Computed values

RPBE on rescaled r²SCAN geometries predicts that a freestanding 0.78-nm-thick (001)-oriented thin film of moly disilicide (MoSi₂) in I4/mmm, #139 (6 atomic planes, both sides ending in Si 1.29 Å above the adjacent Mo plane as cut, ordered O overlayer adsorbed on the upper side at 9.7 atoms nm⁻², current in the [010] direction at 300 K) (remark: not checked against measurements; partly reconstructed from the ideal cut; for the clean film: very sensitive to the Fermi level) has a G_bal/G_bal,clean along the same crystal direction of 0.840.